Computed values

| compound | symmetry | functional | result |
|---|---|---|---|
| Na₂CN₂ | C2/m | r²SCAN | elastic constant C11 83.7 GPa; elastic constant C12 25.7 GPa; elastic constant C13 34.4 GPa; elastic constant C22 87.7 GPa; elastic constant C23 19.1 GPa; elastic constant C33 117 GPa |
| Pd₃As | I4̄ | r²SCAN | elastic constant C16 -6.2 GPa |
| Y₃AuAl₃Sn₂ | P6̄2m | r²SCAN | elastic constant C11 109 GPa; elastic constant C12 63.1 GPa; elastic constant C13 54.9 GPa; elastic constant C33 152 GPa; elastic constant C44 57.0 GPa |
| NiGe₂ | Pnnm | r²SCAN | elastic constant C44 33.2 GPa; elastic constant C55 94.6 GPa; elastic constant C66 84.1 GPa |
| Zr₄TiZn | P4/mmm | r²SCAN | elastic constant C11 134 GPa; elastic constant C12 79.4 GPa; elastic constant C13 81.8 GPa; elastic constant C33 119 GPa; elastic constant C44 57.5 GPa; elastic constant C66 31.4 GPa |
| Au2HfTe3 | C2/m | r2SCAN+rVV10 | elastic constant C44 17.0 GPa; elastic constant C55 24.7 GPa; elastic constant C66 13.4 GPa; elastic constant C15 11.3 GPa; elastic constant C25 8.7 GPa; elastic constant C35 9.4 GPa |
| C₂H₁₂FeN₁₀O₆ | P1̄ | r2SCAN+rVV10 | elastic constant C45 -8.1 GPa; elastic constant C46 0.7 GPa; elastic constant C56 3.3 GPa |
| Ca₂Rh₂Zn | Immm | r²SCAN | elastic constant C44 22.5 GPa; elastic constant C55 30.9 GPa; elastic constant C66 42.2 GPa |